According to r²SCAN+rVV10, rhombohedral Cu1 La1 S1 Te1 in R-3m has a mean energy of the filled tellurium 5s states measured from the valence band edge of -11.43 eV, a n(Te 5p) per atom summed over filled states of 4.7, a mean energy of the filled tellurium 5p states measured from the valence band edge of -3.11 eV, a n(S 3p) per atom summed over filled states of 4.6 and a mean energy of the filled sulfur 3p states measured from the valence band edge of -2.95 eV.
At the r²SCAN+rVV10 level, K2NaSbSe4 in I-42m shows a mean energy of the filled selenium 4p states measured from the valence band edge of -1.40 eV.
According to r²SCAN+U, monoclinic Br2 Cl4 Rb2 U1 in C2/m has a mean energy of the filled bromine 4p states measured from the valence band edge of -1.84 eV, a n(Cl 3p) per atom summed over filled states of 5.4 and a mean energy of the filled chlorine 3p states measured from the valence band edge of -2.55 eV.
At the r²SCAN+rVV10 level, monoclinic Ce1 K1 Li1 S3 in P2₁/m shows a mean energy of the filled sulfur 3p states measured from the valence band edge of -1.17 eV.
According to r2SCAN, rhombohedral Hf1 S8 Sc3 Tl3 in R-3m has a mean energy of the filled sulfur 3p states measured from the valence band edge of -2.71 eV.
At the r²SCAN+rVV10 level, orthorhombic Ag1 Ca1 Se4 U1 in Imma shows a mean energy of the filled selenium 4p states measured from the valence band edge of -1.67 eV.
According to r²SCAN+U+rVV10, Rb2TlCrBr6 in P21/c has a mean energy of the filled chromium 3d states measured from the valence band edge of -2.28 eV, a n(Br 4p) per atom summed over filled states of 5.5 and a mean energy of the filled bromine 4p states measured from the valence band edge of -1.67 eV.
According to r²SCAN+rVV10, Tl3UPu2Te6 in C2/m has a mean energy of the filled tellurium 5p states measured from the valence band edge of -2.53 eV.
According to r²SCAN+rVV10, tetragonal Al2 Mn1 Te4 in I-4 has a mean energy of the filled tellurium 5p states measured from the valence band edge of -2.17 eV.
At the r²SCAN+rVV10 level, monoclinic Cr1 K2 Sc1 Se4 in P2/m shows a mean energy of the filled selenium 4p states measured from the valence band edge of -2.20 eV.
According to r²SCAN+rVV10, trigonal Bi1 Cs1 I6 Mg1 in P312 has a mean energy of the filled iodine 5p states measured from the valence band edge of -1.11 eV.
According to r²SCAN+rVV10, MnAs2Se4 in C2/m has a mean energy of the filled selenium 4p states measured from the valence band edge of -3.11 eV.